r2SCAN run on Lu2N [P63mc] finished: density = 10.71 g/cm³, mean distance to the nearest neighbour = 2.350 Å, lattice constant a = 3.401 Å, lattice constant c = 11.27 Å, mean distance from the Lu site to its 3 nearest neighbours = 2.360 Å